MoReS4 (Pm), sheet, 2 layers by r²SCAN+D3(BJ) -> energy of cleavage 0.47 J/m^2
In₂AuTi (No. 123), point defect V_Au[0], 32-atom supercell by r²SCAN+SOC -> mean density of states in a window of roughly ±0.4 eV centred on E_F 0.577 states/eV per atom
AlPtNi (No. 62) by mBEEF -> formation enthalpy -0.84 eV per atom
Al₃Mo₄ (No. 139) by r²SCAN+rVV10 -> mean density of states in a window of roughly ±0.4 eV centred on E_F 0.492 states/eV per atom
YbBr₂ (No. 61), (010)-oriented surface, 13.5 Å slab by DFT-r2SCAN -> electron affinity χ 3.53 eV
IrKF₆ (No. 166), (112̄0)-oriented surface, 7.6 Å slab by HISS -> electron affinity χ 6.63 eV
TaMgCaN₃ (No. 11), (100)-oriented surface, 11.5 Å slab by DFT-r2SCAN -> ionization potential 2.68 eV
Sn₇GeS₂Se₄Te₂ (No. 107) by DFT-r2SCAN -> calculated band gap 0.00 eV
SrNi2Al9 (P6/mmm), neutral Ni vacancy, 24-atom cell by WC -> mean density of states in a window of roughly ±0.4 eV centred on E_F 0.336 states/eV per atom
SnNb₄C₂S (No. 187) by PET-OMat-S (machine-learned potential) (remark: without LO-TO splitting) -> top zone-centre optical mode 623 1/cm
W₃TaS₆Se₂ (No. 25), point defect As_Se, sublattice concentration 1/4 by rev-vdW-DF2 -> substitutional energy 1.57 eV
2H-MoTe₂, point defect Al_Mo, sublattice concentration 1/8 by optB88-vdW (remark: doubtful: the moment doesn't fit the electron count, so bands are partly filled on this k-mesh) -> cell spin magnetic moment 0.829 μB, maximum local spin moment 0.196 μB
Hf₂Cr₂C₃ (No. 160) by DFT-PBEsol (remark: doubtful) -> formation enthalpy -0.41 eV per atom
ordered inverse spinel TiMg₂O₄, vanadium on the magnesium site (6-fold site), sublattice concentration 1/8 by DFT-PBEsol -> cell spin magnetic moment 3 μB, maximum local spin moment 1.767 μB
BiLaO₂Te (No. 107), (100)-oriented surface, 8.1 Å slab by HSE03 -> calculated minimum direct band gap 1.918 eV
MnFrBr₃ (No. 194) by TM (remark: not the ground state) -> maximum local spin moment 4.439 μB